compound	case	theory	remark	Ga 2p XPS binding energy shift vs. the mean over Ga atoms in the defect-free film [eV]
amorphous Ga-Zn oxide (Ga:Zn = 1:5)	Ga atom (neighbours O at 1.81, 1.82 and 1.82 Å; H at 1.74 Å; nearest metal Ga at 3.03 Å; 1.74 Å from the defect) at an O vacancy holding one H (charge +1; as H on metal; the missing O was bonded to 2 Ga and 1 Zn; nearest metals Ga at 1.9 Å, Ga at 2.0 Å, Zn at 2.6 Å, Zn at 3.0 Å and Zn at 3.4 Å)	r2SCAN ΔSCF	not checked against measurements; a learned potential made the glass; without the cell's charged background, about 0.2 eV higher per unit of positive charge	0.42
amorphous Ga-Zn-O with Ga:Zn = 1:1	Ga atom (neighbours O at 1.83, 1.93, 1.95, 1.95 and 2.12 Å; nearest metal Zn at 3.12 Å), quenched structure 3, no defects	r2SCAN ΔSCF	not checked against measurements; a learned potential made the glass	-0.14